- hexagonal Mg4Zn3 in P6_3/m, #176: r2SCAN meta-GGA absorption of a small sphere in water (400 to 700 nm) 5.4 μm²/μm³, absorption of a small sphere in water (700 to 1350 nm) 1.7 μm²/μm³
- BaCa2GeBr8 in P2/m: r²SCAN+rVV10 field gradient Vzz (Ba) 4.78 ×10²¹ V/m², field gradient's asymmetry (Ba) 0.71, quadrupole coupling size (Ba) 27.3 MHz, highest NQR line (Ba) 14.7 MHz, field gradient Vzz (Ca) 0.77 ×10²¹ V/m², field gradient's asymmetry (Ca) 0.55
- tetragonal AuBiNb in I4/mmm, #139: r2SCAN meta-GGA resistivity times mean free path along worst axis 43.4 ×10⁻¹⁶ Ω m²
- orthorhombic MoNb4Ru3 in Pmmm, #47: r2SCAN meta-GGA colour CIELAB (L*) 83, colour CIELAB (a*) -1, colour CIELAB (b*) 1, colour CIELAB (C*) 1
- monoclinic CaCuGaLaO5 in Cm, #8: r2SCAN meta-GGA mean spins with what they induce (Cu) 0.64 μB
- rhombohedral Ca4HgSn2 in R-3m, #166: r2SCAN meta-GGA plasma frequency 0.29 eV, rms Fermi velocity 2.46 ×10⁵ m/s, lowest plasma frequency 0.26 eV, highest plasma frequency 0.32 eV
- orthorhombic N2O3Ti3 in Cmcm, #63: r²SCAN shifted to the HSE06 gap refractive index at 589 nm (along a) 3.03, refractive index at 589 nm (along b) 2.62, refractive index at 589 nm (along c) 2.75
- hexagonal RuY in P6_3/mmc, #194: r2SCAN meta-GGA plasma frequency 5.30 eV, rms Fermi velocity 7.96 ×10⁵ m/s, resistivity times mean free path 15.1 ×10⁻¹⁶ Ω m², lowest plasma frequency 2.66 eV, highest plasma frequency 8.38 eV, resistivity times mean free path along best axis 6.62 ×10⁻¹⁶ Ω m²
- Na2Rh2NpS6 in C2/m: r2SCAN meta-GGA field gradient Vzz (Na) -0.75 ×10²¹ V/m², field gradient's asymmetry (Na) 0.37, quadrupole coupling size (Na) 1.90 MHz, highest NQR line (Na) 0.969 MHz, field gradient Vzz (Rh) -1.05 ×10²¹ V/m², field gradient's asymmetry (Rh) 0.56
- Cu2PtS4 in Imma: r2SCAN meta-GGA interband ε2 (0.5 eV) 29, interband ε2 (0.75 eV) 20, interband ε2 (1 eV) 15, interband ε2 (1.25 eV) 12, interband ε2 (1.5 eV) 8.6, interband ε2 (2 eV) 14
- tetragonal CaHfPt2 in P4/mmm, #123: r2SCAN meta-GGA volume 20.0 Å³/atom
- monoclinic KO5PU in C2/c, #15: r²SCAN+U theoretical least direct gap 2.20 eV, theoretical band gap with spin-orbit coupling 1.85 eV
- rhombohedral As2BaLi4 in R-3m, #166: r2SCAN meta-GGA r2SCAN gap without the coupling 1.02 eV
- monoclinic Br8PbTcTl2 in P2/m, #10: HSE06 hybrid DFT theoretical least direct gap 1.84 eV
- hexagonal AsOSrTi in P6_3mc, #186: r2SCAN meta-GGA mean Bader basin volume (Sr) 18.7 Å³, mean Bader basin volume (Ti) 12.3 Å³, mean Bader basin volume (As) 36.9 Å³, mean Bader basin volume (O) 18.1 Å³
- orthorhombic Cu10Ni2Y in Fmmm, #69: r2SCAN meta-GGA reflectance (450 nm) 59 %, reflectance (550 nm) 62 %, reflectance (633 nm) 62 %, reflectance (650 nm) 63 %
- tetragonal Al3Ga4La2Zn in P-4m2, #115: r2SCAN meta-GGA quadrupole coupling size (Zn) 9.19 MHz, highest NQR line (Zn) 2.76 MHz
- tetragonal CGaRuSc2 in P4/mmm, #123: r2SCAN meta-GGA nearest neighbours (Ru–C) 1.94 Å, nearest neighbours (Sc–C) 2.26 Å, nearest neighbours (Sc–Ga) 2.98 Å
- orthorhombic Ba2MgSb2 in Cmc2_1, #36: r²SCAN+rVV10 theoretical least direct gap with spin-orbit coupling 1.08 eV
- Y4Pd12Zn in Im-3m: r2SCAN meta-GGA electrons per atom (filled shells, Y 4d) 1.9, band centre from the Fermi level (filled shells, Y 4d) -2.89 eV, electrons per atom (filled shells, Pd 4d) 9.4, band centre from the Fermi level (filled shells, Pd 4d) -2.92 eV, electrons per atom (filled shells, Zn 3d) 10, band centre from the Fermi level (filled shells, Zn 3d) -7.19 eV
- tetragonal Ga4La2Pd3Sc in P-4m2, #115: r2SCAN meta-GGA plasma frequency 3.80 eV, rms Fermi velocity 4.01 ×10⁵ m/s, resistivity times mean free path 15.2 ×10⁻¹⁶ Ω m², lowest plasma frequency 1.83 eV, highest plasma frequency 4.47 eV, resistivity times mean free path along best axis 11.1 ×10⁻¹⁶ Ω m²
- Pt2AlSi in P21/m: r2SCAN meta-GGA nearest neighbours (Pt–Si) 2.45 Å, nearest neighbours (Pt–Al) 2.61 Å
- tetragonal CH3CeO7S in P4_3, #78: HSE06 hybrid DFT theoretical least direct gap 4.66 eV
- monoclinic BaBeLa2O5 in P2_1/c, #14: r2SCAN meta-GGA electron effective mass 3.10 m_e
- triclinic Bi2Br7Tl in P-1, #2: r²SCAN+rVV10 volume 33.5 Å³/atom
- CaHf(SO4)3 in R3c: r2SCAN meta-GGA energy above hull 0.0 meV/atom, cohesive energy 5.20 eV/atom, density 3.09 g/cm³, formation energy with spin-orbit coupling -2.175 eV/atom
- trigonal Co2GaLi3O6 in P-3m1, #164: r²SCAN+U nearest neighbours (Co–O) 1.93 Å, nearest neighbours (Ga–O) 1.97 Å, nearest neighbours (Li–O) 2.10 Å
- tetragonal Sn2YZn in P4/nmm, #129: r2SCAN meta-GGA absorption of a small sphere in water (400 to 700 nm) 11 μm²/μm³, absorption of a small sphere in water (700 to 1350 nm) 6.2 μm²/μm³
- tetragonal CuIrO6Sr2 in I4/m, #87: r2SCAN meta-GGA shear modulus 55.4 GPa, Young's modulus 147 GPa, Poisson ratio 0.32, density 7.14 g/cm³, hydrostatic bulk modulus 137 GPa, universal anisotropy index 0.46
- La2Ag2Sn in Immm: r2SCAN meta-GGA electrons per atom (filled shells, Sn 5s) 1.4, band centre from the Fermi level (filled shells, Sn 5s) -7.52 eV, electrons per atom (filled shells, Sn 5p) 3.1, band centre from the Fermi level (filled shells, Sn 5p) -2.21 eV
- orthorhombic Cu2ScY in Amm2, #38: r2SCAN meta-GGA nearest neighbours (Cu–Cu) 2.61 Å, nearest neighbours (Sc–Cu) 2.72 Å, nearest neighbours (Y–Cu) 2.83 Å
- monoclinic BaLa5S6 in C2/m, #12: r²SCAN+rVV10 absorption of a small sphere in water (400 to 700 nm) 34 μm²/μm³, absorption of a small sphere in water (700 to 1350 nm) 24 μm²/μm³